Within transition-state theory on rev-vdW-DF2//r2SCAN+rVV10, tricarbonyl(trimethylenemethane)ruthenium adsorbed on a full inhibitor layer of bis(dimethylamino)dimethylsilane (bound by SiMe2(NMe2)2 → SiC6H17N2* + ½ H2; 0.7 per nm²) on bare cobalt(0001) (in-plane cell area 1.47 nm², pressure of the gas 10 Pa) (remark: not checked against measurements; with estimated vibrations) is found to have a log10 of the equilibrium site occupancy (fraction of sites) by the intact molecule at 250 °C, neglecting reactions of 0.0.
the reaction Ni(acac)2* → Ni(acac)* + acac* on Ni/Si-terminated NiSi(111) (acac: acetylacetonate) was studied in RPBE//rev-vdW-DF2 (remark: this method puts whole depositions too far uphill; an adsorbed state has a lower form, perhaps behind a barrier), where its surface reaction energy ΔE, each adsorbate in its own cell equals -2.45 eV.